When the gas-phase reaction [InMe2(NEt2)]2 → 2 InMe2(NEt2) is calculated with PBE0-D3(BJ) (remark: not checked against measurements), the ΔH_diss(298 K) is 199.7 kJ/mol and the ΔS of reaction at T = 298 K and p = 1 bar is 235 J/(mol K). We ran r2SCAN-D4//PBE0-D3(BJ) on the gas-phase reaction [Rh(CO)4]2 → 2 Rh(CO)4 (remark: not checked against measurements; the dimer is a loose pair) and found that its ΔH_diss(298 K) is 161.1 kJ/mol. We ran ωB97M(2)//PBE0-D3(BJ) on the gas-phase reaction [SrF2]2 → 2 SrF2 (remark: not checked against measurements) and found that its ΔH_diss(298 K) is 280.7 kJ/mol. When the gas-phase reaction [BMe2(SH)]2 → 2 BMe2(SH) is calculated with r2SCAN-D4//PBE0-D3(BJ) (remark: not checked against measurements), the ΔH_diss(298 K) is 19.7 kJ/mol. We ran r2SCAN-D4//PBE0-D3(BJ) on the gas-phase reaction Nb2F10 → 2 NbF5 (remark: not checked against measurements) and found that its dissociation enthalpy ΔH_diss at 298 K is 86.5 kJ/mol. We ran PBE0-D3(BJ) on the gas-phase reaction [Cd(NEt2)2]2 → 2 Cd(NEt2)2 (remark: not checked against measurements) and found that its ΔH_diss(298 K) is 132.1 kJ/mol and its ΔS of reaction at T = 298 K and p = 1 bar is 235 J/(mol K). When the gas-phase reaction [InMeCl2]2 → 2 InMeCl2 is calculated with ωB97M(2)//PBE0-D3(BJ), the ΔH_diss(298 K) is 133.5 kJ/mol. When the gas-phase reaction [InPh3]2 → 2 InPh3 is calculated with ωB97M-V//PBE0-D3(BJ) (remark: not checked against measurements), the ΔH_diss(298 K) is 103.1 kJ/mol, the reaction Gibbs energy, ΔrG, at T = 298 K and p = 1 bar is 44 kJ/mol, the reaction Gibbs energy, ΔrG, at T = 500 K and p = 1 bar is 1 kJ/mol and the reaction Gibbs energy, ΔrG, at T = 700 K and p = 1 bar is -41 kJ/mol. When the gas-phase reaction [SnF4]2 → 2 SnF4 is calculated with PBE0-D3(BJ), the ΔH_diss(298 K) is 64.3 kJ/mol and the ΔS of reaction at T = 298 K and p = 1 bar is 153 J/(mol K). When the gas-phase reaction [Hf(NMe2)4]2 → 2 Hf(NMe2)4 is calculated with ωB97M-V//PBE0-D3(BJ) (remark: not checked against measurements), the ΔH_diss(298 K) is 76.5 kJ/mol, the reaction Gibbs energy, ΔrG, at T = 298 K and p = 1 bar is -8 kJ/mol, the reaction Gibbs energy, ΔrG, at T = 500 K and p = 1 bar is -61 kJ/mol and the reaction Gibbs energy, ΔrG, at T = 700 K and p = 1 bar is -111 kJ/mol. We ran ωB97M(2)//PBE0-D3(BJ) on the gas-phase reaction [ZnH(OH)]2 → 2 ZnH(OH) (remark: not checked against measurements) and found that its ΔH_diss(298 K) is 154.5 kJ/mol. We ran ωB97M-V//PBE0-D3(BJ) on the gas-phase reaction [Y(SH)3]2 → 2 Y(SH)3 (remark: not checked against measurements) and found that its ΔH_diss(298 K) is 271.2 kJ/mol, its reaction Gibbs energy, ΔrG, at T = 298 K and p = 1 bar is 209 kJ/mol, its reaction Gibbs energy, ΔrG, at T = 500 K and p = 1 bar is 167 kJ/mol and its reaction Gibbs energy, ΔrG, at T = 700 K and p = 1 bar is 125 kJ/mol. When the gas-phase reaction [CdMe2]2 → 2 CdMe2 is calculated with r2SCAN-D4//PBE0-D3(BJ) (remark: not checked against measurements; the dimer is a loose pair), the ΔH_diss(298 K) is 14.4 kJ/mol. When the gas-phase reaction [Cd(OtBu)2]2 → 2 Cd(OtBu)2 is calculated with ωB97M-V//PBE0-D3(BJ) (remark: not checked against measurements), the ΔH_diss(298 K) is 173.8 kJ/mol, the reaction Gibbs energy, ΔrG, at T = 298 K and p = 1 bar is 112 kJ/mol, the reaction Gibbs energy, ΔrG, at T = 500 K and p = 1 bar is 67 kJ/mol and the reaction Gibbs energy, ΔrG, at T = 700 K and p = 1 bar is 22 kJ/mol. When the gas-phase reaction [Sc(SMe)3]2 → 2 Sc(SMe)3 is calculated with PBE0-D3(BJ) (remark: not checked against measurements), the ΔH_diss(298 K) is 285.5 kJ/mol and the ΔS of reaction at T = 298 K and p = 1 bar is 250 J/(mol K). We ran PBE0-D3(BJ) on the gas-phase reaction [GaH3]2 → 2 GaH3 (remark: not checked against measurements) and found that its ΔH_diss(298 K) is 111.3 kJ/mol and its ΔS of reaction at T = 298 K and p = 1 bar is 140 J/(mol K).